Task: estimate the transition-state theory on optB88-vdW//r²SCAN+rVV10 result for the reaction Ru(dmbd)(CO)3 → Ru(dmbd)(CO)2* + CO* (Ru(dmbd)(CO)3 = tricarbonyl(2,3-dimethylbutadiene)ruthenium) at a full inhibitor layer of bis(dimethylamino)dimethylsilane (bound by SiMe2(NMe2)2 → SiC6H17N2* + ½ H2; 1.9 per nm²) on pristine Ru(0001) (1.57 nm² slab cell, gas phase at 10 Pa) (remark: not checked against measurements; from a constrained structure, not a true saddle; the inhibitors move aside, over an unknown barrier; the top may be a constrained point on the way into the layer; with estimated vibrations).
Answer: log10 of the rate constant of the reaction from the adsorbed state in s⁻¹ (250 °C) -0.8

Task: estimate the transition-state theory on HSE06-D3(BJ)//r²SCAN+rVV10 result for the reaction O-H* + MoO2Cl2 → O-MoO2Cl* + HCl at a full inhibitor layer of ethanol (bound by EtOH + OH* → C2H5O* + H2O; 4.7 per nm²), less one molecule per cell, on a-Ta2O5 (4.7 OH/nm²) (1.27 nm² slab cell, gas phase at 10 Pa) (remark: not checked against measurements; from a constrained structure, not a true saddle; one patch of a glass that a learned potential made; the products lie above the transition state; the slab has a lower form; with estimated vibrations).
Answer: log10 of the rate constant of the reaction from the adsorbed state in s⁻¹ (400 °C) 9.2

Q: What does transition-state theory on HSE06-D3(BJ)//r²SCAN+rVV10 give for the reaction [C5H9O2]* + HfCl4 → Cl* + [C5H9O2]HfCl3 at a full inhibitor layer of pivalic acid (bound by tBuCOOH + OH* → C5H9O2* + H2O; 2.8 per nm²) on a-SiO2 (4.1 OH/nm²) (1.45 nm² slab cell, gas phase at 10 Pa) (remark: not checked against measurements; a higher saddle may lie on the way; one patch of a glass that a learned potential made; the slab has a lower form; with estimated vibrations)?
A: The log10 of the rate constant of the reaction from the adsorbed state in s⁻¹ (250 °C) is 1.1.

Task: estimate the transition-state theory on HSE06-D3(BJ)//r²SCAN+rVV10 result for the reaction O-H* + MoO2Br2 → O-MoOBr2(OH)* on a-TiO2 (4.1 OH/nm²) (1.46 nm² slab cell, gas phase at 10 Pa) (remark: r2SCAN+rVV10 missed its lab check on sticking probabilities; a higher saddle may lie on the way; an unconfirmed saddle; from a constrained structure, not a true saddle; one patch of a glass that a learned potential made; with estimated vibrations).
Answer: log10 of the rate constant of the reaction from the adsorbed state in s⁻¹ (250 °C) 6.1

Q: What does transition-state theory on optB88-vdW//r²SCAN+rVV10 give for the reaction Ru(tmm)(CO)3 → Ru(tmm)(CO)2* + CO (Ru(tmm)(CO)3 = tricarbonyl(trimethylenemethane)ruthenium) at a full inhibitor layer of (dimethylamino)trimethylsilane (bound by SiMe3(NMe2) + H* → SiC3H9* + C2H7N; 2.7 per nm²), less one molecule per cell, on amorphous MoO3 with 4.1 OH per nm² (a model of molybdenum's native oxide) (1.46 nm² cell, gas at 10 Pa) (remark: not checked against measurements; a structure isn't fully relaxed; from a constrained structure, not a true saddle; one patch of a glass that a learned potential made; with estimated vibrations)?
A: The log10 of the rate constant of the reaction from the adsorbed state in s⁻¹ (250 °C) is -4.3.

Q: What does transition-state theory on rev-vdW-DF2//r²SCAN+rVV10 give for the reaction O-H* + MoO2Cl2 → O-MoO2Cl* + HCl at a full inhibitor layer of phenol (bound by phenol + OH* → C6H5O* + H2O; 3.6 per nm²) on a-Al2O3 (7.2 OH/nm²) (1.11 nm² slab cell, gas phase at 10 Pa) (remark: not checked against measurements; an unconfirmed saddle; one patch of a glass that a learned potential made; the slab has a lower form; with estimated vibrations)?
A: The log10 of the rate constant of the reaction from the adsorbed state in s⁻¹ (400 °C) is 5.4.

Q: What does transition-state theory on HSE06-D3(BJ)//r²SCAN+rVV10 give for the reaction RuO4 → RuO4* (in which the surface's Si-N bond parts) at a full inhibitor layer of HCOOH (bound by HCOOH + NH2* → CHO2* + NH3; 4.3 per nm²) on amorphous Si3N4 with 4.3 NH2 and 4.3 NH per nm² (1.16 nm² cell, gas at 10 Pa) (remark: not checked against measurements; from a constrained structure, not a true saddle; its edge-sharing tetrahedra may be unusually reactive; one patch of a glass that a learned potential made; other bonds change too; the slab has a lower form; with estimated vibrations)?
A: The log10 of the rate constant of the reaction from the adsorbed state in s⁻¹ (250 °C) is -10.1.

Q: What does transition-state theory on optB88-vdW//r²SCAN+rVV10 give for the reaction [C6H6N]* + RuCp2 → C5H5* + [C6H6N]Ru(C5H5) (RuCp2 = bis(cyclopentadienyl)ruthenium) at a full inhibitor layer of aniline (bound by aniline → C6H6N* + ½ H2; 4.5 per nm²), less one molecule per cell, on clean TiN(100) surface (1.78 nm² slab cell, gas phase at 10 Pa) (remark: not checked against measurements; from a constrained structure, not a true saddle; with estimated vibrations)?
A: The log10 of the rate constant of the reaction from the adsorbed state in s⁻¹ (250 °C) is -35.1.

Q: What does transition-state theory on optB88-vdW//r²SCAN+rVV10 give for the reaction [C4H7O]* + Hf(MeCp)2Me(OMe) → Me* + [C4H7O]Hf(MeCp)2(OMe)* (Hf(MeCp)2Me(OMe) = methoxo(methyl)bis(methylcyclopentadienyl)hafnium) at a full inhibitor layer of butanal (bound by butanal → C4H7O* + ½ H2; 4.0 per nm²), less one molecule per cell, on pristine W(110) (1.48 nm² slab cell, gas phase at 10 Pa) (remark: not checked against measurements; from a constrained structure, not a true saddle; with estimated vibrations)?
A: The log10 of the rate constant of the reaction from the adsorbed state in s⁻¹ (250 °C) is -1.1.

Q: What does transition-state theory on rev-vdW-DF2//r²SCAN+rVV10 give for the reaction [C6H13S]* + HfCl4 → Cl* + [C6H13S]HfCl3 at a full inhibitor layer of hexanethiol (bound by HexSH + OH* → C6H13S* + H2O; 4.2 per nm²), less one molecule per cell, on a-HfO2 (6.7 OH/nm²) (1.19 nm² slab cell, gas phase at 10 Pa) (remark: not checked against measurements; a lower path may exist; from a constrained structure, not a true saddle; one patch of a glass that a learned potential made; the products lie above the transition state; the top may be a constrained point on the way into the layer; with estimated vibrations)?
A: The log10 of the rate constant of the reaction from the adsorbed state in s⁻¹ (250 °C) is 1.7.

Task: estimate the transition-state theory on optB88-vdW//r²SCAN+rVV10 result for the reaction Cl* + Si2H6 → SiH3* + SiH3Cl on silicon (100) surface, 2×1 dimer reconstruction, with one chlorine atom on each dimer atom (1.18 nm² slab cell, gas phase at 10 Pa) (remark: r2SCAN+rVV10 missed its lab check on sticking probabilities; a higher saddle may lie on the way; a lower, reacted state exists; the saddle covers only part of the step; with estimated vibrations).
Answer: log10 of the rate constant of the reaction from the adsorbed state in s⁻¹ (250 °C) -11.0

Q: What does transition-state theory on HSE06-D3(BJ)//r²SCAN+rVV10 give for the reaction MoOCl4 → MoOCl3* + Cl* on amorphous WO3 with 4.1 OH per nm² (a model of tungsten's native oxide) (1.46 nm² cell, gas at 10 Pa) (remark: r2SCAN+rVV10 missed its lab check on sticking probabilities; one patch of a glass that a learned potential made; with estimated vibrations)?
A: The log10 of the rate constant of the reaction from the adsorbed state in s⁻¹ (250 °C) is 4.9.

Task: estimate the transition-state theory on optB88-vdW//r²SCAN+rVV10 result for the reaction [C5H7O2]* + Ru(tmm)(CO)3 → [C5H7O2]Ru(tmm)(CO)2* + CO (Ru(tmm)(CO)3 = tricarbonyl(trimethylenemethane)ruthenium) at a full inhibitor layer of acetylacetone (enol) (bound by Hacac + OH* → C5H7O2* + H2O; 2.8 per nm²), less one molecule per cell, on Cu2O(100) with 5.6 bridging OH per nm² (a model of copper's native oxide) (1.43 nm² cell, gas at 10 Pa) (remark: not checked against measurements; an unconfirmed saddle; with estimated vibrations).
Answer: log10 of the rate constant of the reaction from the adsorbed state in s⁻¹ (250 °C) -8.6

Task: estimate the transition-state theory on HSE06-D3(BJ)//r²SCAN+rVV10 result for the reaction O-[C5H13O2Si]* + Ru(EtCp)2 → O-Ru(EtCp)* + [C5H13O2Si]EtCp* (Ru(EtCp)2 = bis(ethylcyclopentadienyl)ruthenium) at a full inhibitor layer of trimethoxy(propyl)silane (bound by Si(nPr)(OMe)3 + H* → SiC5H13O2* + CH4O; 2.3 per nm²), less one molecule per cell, on m-ZrO2(-111) hydroxylated with 4.5 bridging OH nm⁻² (1.33 nm² slab cell, gas phase at 10 Pa) (remark: not checked against measurements; with estimated vibrations).
Answer: log10 of the rate constant of the reaction from the adsorbed state in s⁻¹ (250 °C) -26.6

Q: What does transition-state theory on optB88-vdW//r²SCAN+rVV10 give for the reaction [C6H5O]* + MoCl5 → Cl* + [C6H5O]MoCl4* at a full inhibitor layer of phenol (bound by phenol → C6H5O* + ½ H2; 2.6 per nm²) on bare Mo(110) (1.54 nm² cell, gas at 10 Pa) (remark: not checked against measurements; each molecule is taken to wait as the bound ion; the adsorbed precursor is ionized, so this holds only at about one per cell; with estimated vibrations)?
A: The log10 of the rate constant of the reaction from the adsorbed state in s⁻¹ (400 °C) is 4.8.

Task: estimate the transition-state theory on optB88-vdW//r²SCAN+rVV10 result for the reaction Hf(NMe2)4 → Hf(NMe2)3* + NMe2* (Hf(NMe2)4 = tetrakis(dimethylamido)hafnium) at a full inhibitor layer of butylamine (bound by BuNH2 → C4H10N* + ½ H2; 6.1 per nm²) on pristine Cu(111) (1.48 nm² slab cell, gas phase at 10 Pa) (remark: not checked against measurements; a surface atom is drawn up, over an unknown barrier; from a constrained structure, not a true saddle; its electronic state is in doubt; with estimated vibrations).
Answer: log10 of the rate constant of the reaction from the adsorbed state in s⁻¹ (250 °C) -24.8